Calculated properties

* amorphous In-Ga-Zn-O (In:Ga:Zn = 2:1:1), H on metal at an O vacancy holding two H (charge 0): LAK on r2SCAN geometries (remark: such values missed their lab check, which had only other elements; a learned potential made the glass; some sites include a lasting rearrangement of the glass) mean magnitude of the ²H quadrupolar coupling constant C_Q over 16 sites 0.061 MHz, lowest absolute value of C_Q(²H) across 16 sites 0.027 MHz, maximum magnitude of the ²H quadrupolar coupling constant C_Q over 16 sites 0.092 MHz, ²H C_Q magnitude std. dev. (1σ, 16 sites) 0.022 MHz, mean ²H abs(C_Q), 4 sites bonded to 2 In 0.063 MHz, mean abs(C_Q) of ²H over 3 sites coordinated by 2 In and 1 Zn 0.044 MHz
* amorphous InZnO_x (In/Zn = 1/5), H on metal at an O vacancy holding one H (charge +1): HSE06 on r2SCAN geometries (remark: such values missed their lab check, which had only other elements; a learned potential made the glass; some sites include a lasting rearrangement of the glass) mean ²H abs(C_Q), 3 sites bonded to 3 Zn 0.041 MHz
* amorphous In-Ga-Zn oxide (In:Ga:Zn = 2:1:3), H on metal at an O vacancy holding two H (charge +2): r2SCAN meta-GGA (remark: such values missed their lab check, which had only other elements; a learned potential made the glass; some sites include a lasting rearrangement of the glass) mean magnitude of the ²H quadrupolar coupling constant C_Q over 7 sites 0.053 MHz, lowest absolute value of C_Q(²H) across 7 sites 0.028 MHz, maximum magnitude of the ²H quadrupolar coupling constant C_Q over 7 sites 0.065 MHz, ²H C_Q magnitude std. dev. (1σ, 7 sites) 0.012 MHz
* amorphous In-Ga-Zn-O (In:Ga:Zn = 2:3:1), hydroxyl's H at interstitial H (charge -1; with two electrons trapped on metals): LAK on r2SCAN geometries (remark: such values missed their lab check, which had only other elements; a learned potential made the glass; some sites may ionize in a larger cell; some sites aren't minima in HSE06; some sites include a lasting rearrangement of the glass; most sites are probably less stable than at charge +1) unsigned quadrupolar coupling C_Q of the ²H nucleus, average of the 4 sites where its oxygen atom has bonds to 2 In and 1 Zn 0.199 MHz, mean magnitude of the nuclear quadrupole coupling constant C_Q of ²H over the 3 sites whose O is bonded to 3 In 0.238 MHz, unsigned quadrupolar coupling C_Q of the ²H nucleus, average of the 7 sites where its oxygen atom has bonds to 1 In and 1 Ga 0.176 MHz, unsigned quadrupolar coupling C_Q of the ²H nucleus, average of the 3 sites where its oxygen atom has bonds to 1 In and 1 Zn 0.257 MHz
* amorphous In-Zn oxide (In:Zn = 1:3), hydroxyl's H at interstitial H (charge -1; with two electrons trapped on metals): r2SCAN meta-GGA (remark: such values missed their lab check, which had only other elements; a learned potential made the glass; most sites may ionize in a larger cell; most sites include a lasting rearrangement of the glass; most sites are probably less stable than at charge +1) mean magnitude of the nuclear quadrupole coupling constant C_Q of ²H over the 7 sites whose O is bonded to 3 Zn 0.235 MHz
* amorphous In-Ga-Zn oxide (In:Ga:Zn = 3:1:1), H on metal at an O vacancy holding two H (charge 0): r2SCAN meta-GGA (remark: such values missed their lab check, which had only other elements; a learned potential made the glass; some sites aren't minima in HSE06; some sites include a lasting rearrangement of the glass) mean magnitude of the ²H quadrupolar coupling constant C_Q over 16 sites 0.064 MHz, lowest absolute value of C_Q(²H) across 16 sites 0.048 MHz, maximum magnitude of the ²H quadrupolar coupling constant C_Q over 16 sites 0.086 MHz, ²H C_Q magnitude std. dev. (1σ, 16 sites) 0.011 MHz, mean abs(C_Q) of ²H over 3 sites coordinated by 1 In and 1 Ga 0.076 MHz, mean abs(C_Q) of ²H over 6 sites coordinated by 1 In and 1 Zn 0.062 MHz
* amorphous InGaO_x (In/Ga = 2/1), H on metal at an O vacancy holding one H (charge +1): r2SCAN meta-GGA (remark: such values missed their lab check, which had only other elements; a learned potential made the glass; some sites aren't minima in HSE06; some sites include a lasting rearrangement of the glass) mean magnitude of the ²H quadrupolar coupling constant C_Q over 24 sites 0.052 MHz, lowest absolute value of C_Q(²H) across 24 sites 0.028 MHz, maximum magnitude of the ²H quadrupolar coupling constant C_Q over 24 sites 0.079 MHz, ²H C_Q magnitude std. dev. (1σ, 24 sites) 0.016 MHz, mean ²H abs(C_Q), 5 sites bonded to 2 In 0.050 MHz, mean abs(C_Q) of ²H over 4 sites coordinated by 2 In and 1 Ga 0.047 MHz
* amorphous In-Ga-Zn oxide (In:Ga:Zn = 2:1:2), hydroxyl's H at interstitial H (charge -1; with two electrons trapped on metals): LAK on r2SCAN geometries (remark: such values missed their lab check, which had only other elements; a learned potential made the glass; most sites may ionize in a larger cell; some sites aren't minima in HSE06; most sites include a lasting rearrangement of the glass; most sites are probably less stable than at charge +1) unsigned quadrupolar coupling C_Q of the ²H nucleus, average of the 7 sites where its oxygen atom has bonds to 2 In and 1 Zn 0.224 MHz, unsigned quadrupolar coupling C_Q of the ²H nucleus, average of the 6 sites where its oxygen atom has bonds to 1 In and 2 Zn 0.258 MHz
* amorphous In-Ga-Zn-O (In:Ga:Zn = 10:1:1), H on metal at an O vacancy holding two H (charge 0): r2SCAN meta-GGA (remark: such values missed their lab check, which had only other elements; a learned potential made the glass; some sites include a lasting rearrangement of the glass) mean magnitude of the ²H quadrupolar coupling constant C_Q over 14 sites 0.056 MHz, lowest absolute value of C_Q(²H) across 14 sites 0.027 MHz, maximum magnitude of the ²H quadrupolar coupling constant C_Q over 14 sites 0.084 MHz, ²H C_Q magnitude std. dev. (1σ, 14 sites) 0.017 MHz